Simulation summary

alpha-Al2O3 (R-3c), interstitial C, charge +3, spin 1/2, about C1 symmetry, nucleus: Al with 6 O at 1.83 to 2.05 Å, 2.36 Å from the atom with the most spin by DFT-HSE06 (remark: a lower, rearranged state exists; the isotropic part lacks core polarization) -> ²⁷Al isotropic hyperfine coupling constant -11.5 MHz, axial part b of the aluminum-27 hyperfine interaction (A∥ = A$_{iso}$ + 2b) 0.99 MHz